1. trigonal Ta7S12 (space group P-31m, #162): r2SCAN+rVV10 (remark: the magnetic order is undecided) magnetic moment 0.00 μB per atom
2. rhombohedral cobalt(II) titanate (space group R32, #155): r²SCAN formation energy -2.42 eV per atom; vs expt.: CoTiO3 (R-3): formation enthalpy -1207 kJ/mol (298 K)
3. rhombohedral CuV16Si7O56 (space group R-3, #148): r²SCAN (remark: the magnetic order is undecided) largest atomic moment 1.05 μB, magnetisation 0.01 T, size of the spin polarisation at Fermi level 46 %, lead of parallel spins over the best other order 2 meV per magnetic atom
4. monoclinic BiTeS (space group C2/m, #12): HSE06 with spin-orbit coupling narrowing of HSE06's band gap by spin-orbit coupling 0.08 eV
5. hexagonal CaCuSb (space group P6_3/mmc, #194): r²SCAN bulk modulus 58 GPa
6. rhombohedral Co4AlGe3 (space group R3, #146): r²SCAN mean energy of a set of vacancies 0.59 eV
7. orthorhombic CuSbS (space group Pnma, #62): HSE06 magnetic moment 0.00 μB per atom
8. tetragonal BaLa2ZnO5(112) surface (space group I4/mcm, #140): HSE06, as a correction to r2SCAN (remark: about 1.0 eV less on a face of like energy) electron affinity by HSE06 0.83 eV, ionisation energy by HSE06 5.49 eV
9. cubic FeTeSe (space group P2_13, #198): r²SCAN largest atomic moment 3.25 μB, magnetisation 0.00 T, lead of parallel spins over the best other order -43 meV per magnetic atom
10. orthorhombic BaMg2O3 (space group Immm, #71), spin-unpolarized: r²SCAN density 4.92 g/cm³, cohesive energy 5.19 eV/atom
11. TaMn2 Laves phase(10-12) surface: r²SCAN surface energy 2.78 J/m²
12. orthorhombic Ta4BTe8 (space group Pbam, #55), Br_i defect: r2SCAN+rVV10 binding energy of one added Br atom -0.30 eV, volume that one added Br atom takes up 82.1 Å³, change of the cell's net moment with one Br atom added 0.00 μB
13. monoclinic ZnMnSi2O6 (space group C2/c, #15): r2SCANh calculated band gap 3.46 eV
14. orthorhombic rubidium triborate(011) surface (space group P2_12_12_1, #19): r²SCAN (remark: perhaps lowered by a distortion) surface energy 0.59 J/m²
15. Ni2Pd (space group Immm): r²SCAN mean surface energy of the equilibrium shape 1.812 J/m², flatness of the equilibrium shape 1, elongation of the equilibrium shape 1.04, sphericity of the equilibrium shape 0.93, formation energy of a 5 nm particle 0.223 eV per atom
16. hexagonal GdSiB (space group P-6m2, #187): r2SCAN+rVV10 volume 15.3 Å³ per atom